rhombohedral CaGdPTe (R3m)
functional: PBEsol
volume: 26.7 Å^3/atom

tetragonal CsLaSn2O6 (P4/mmm), -0.5% strain applied along the [001] axis
functional: SevenNet-0 (machine-learned potential)
E_strain: 0.233 meV/atom
uniaxial tensile stress (negative in compression): -1.044 GPa

tetragonal LaNbO4 (I41/amd), at the lattice parameters of LuNbO4
functional: r2SCAN
second-order elastic constant C11: 358.6 GPa
second-order elastic constant C12: 143.1 GPa
second-order elastic constant C13: 164.8 GPa
second-order elastic constant C33: 404.1 GPa
second-order elastic constant C44: -30.43 GPa

tetragonal Y2AuPd3 (P4mm), +1% strain applied along the [100] axis
functional: BLYP
computed band gap: 0.00 eV

BaSrZn2Sn2 (P-3m1)
functional: r2SCAN
cell parameter a: 4.655 Å
unit-cell parameter c: 9.564 Å
crystal density: 5.489 g/cc
mean distance to the closest neighbouring atom: 2.985 Å

tetragonal MnNi7 (P4/mmm)
functional: r2SCAN
near-Fermi-level density of states (DOS, window half-width ≈ 0.4 eV): 1.058 states/eV per atom
spin polarization near the Fermi level: -65.08 %
maximum local spin moment: 3.749 μB

Ni4SnSb (P4mm)
functional: PBEsol
crystal density: 9.397 g/cc
mean distance to the closest neighbouring atom: 2.502 Å
cell parameter a: 3.721 Å
unit-cell parameter c: 6.066 Å
mean first-shell distance at the Ni site: 2.574 Å

MgO4 (P2/m)
functional: PBEsol
remark: without LO-TO splitting
highest optical phonon frequency at Γ: 1514 cm-1

orthorhombic ordered In0.5Ga0.25Al0.25N (Amm2)
functional: PET-OMat-S (machine-learned potential)
volume: 13.5 Å^3/atom

hexagonal Co4RuNi (P-6m2)
functional: LDA
near-Fermi-level density of states (DOS, window half-width ≈ 0.2 eV): 1.049 states/eV per atom
spin polarization near the Fermi level: -30.31 %
maximum local spin moment: 1.602 μB
spin-orbit-induced magnetic anisotropy energy (positive for an easy axis): -0.025 meV/atom
Ku: -0.374 MJ/m³
orbital moment of the most magnetic element: 0.059 μB

thortveitite-type In2Si2O7, under biaxial strain of -3% in the (010) plane
functional: AK13
computed min. direct gap: 4.396 eV

rhombohedral ordered Ga0.6Al0.4P0.8As0.2 (R3m)
functional: PBEsol
volume: 20.7 Å^3/atom

CrCu2 (I4/mmm)
functional: BLYP
remark: doubtful: it includes the strain energy of another functional's geometry
E_f: 0.27 eV per atom

orthorhombic Cu2HfTe3 (Imm2)
functional: PBEsol
E_f: -0.18 eV per atom

C8H4N2 (P21/c), at 1.5 GPa
functional: GW (G0W0@r²SCAN)
computed min. direct gap: 5.429 eV

orthorhombic RuC (Immm)
functional: optB88-vdW
near-Fermi-level density of states (DOS, window half-width ≈ 0.2 eV): 0.511 states/eV per atom
⟨vF⟩: 4.230 10⁵ m/s

trigonal AcAgSO6 (P312)
functional: MACE-MPA-0 (machine-learned potential)
remark: without LO-TO splitting
highest optical phonon frequency at Γ: 651 cm-1

Ti2Co6B (Fm-3m)
functional: MACE-MPA-0 (machine-learned potential)
lowest q = 0 optical phonon frequency ν_opt (minus sign if imaginary): 108.1 cm-1

monoclinic ordered In0.125Ga0.625Al0.25As (C2), under 4.5 GPa pressure
functional: PBEsol
volume: 22.0 Å^3/atom

rhombohedral MnZn4Sn (R3m)
functional: PBEsol
near-Fermi-level density of states (DOS, window half-width ≈ 0.4 eV): 0.568 states/eV per atom
maximum local spin moment: 3.647 μB

trigonal CdGeIn2O5 (P3m1)
functional: r²SCAN+rVV10
volume: 13.2 Å^3/atom

rhombohedral Li7SbO6 (R3)
functional: r2SCAN
computed min. direct gap: 4.691 eV

tetragonal FeNi4 (I4/m)
functional: MACE-MPA-0 (machine-learned potential)
B0: 202 GPa

tetragonal Ag2MoTe4 (I-42m)
functional: r²SCAN+rVV10
harmonic average of the effective mass of holes over crystal directions: 0.485 m_e
G_VRH: 13.74 GPa
E_Hill: 34.50 GPa
second-order elastic constant C11: 57.97 GPa
second-order elastic constant C12: 11.42 GPa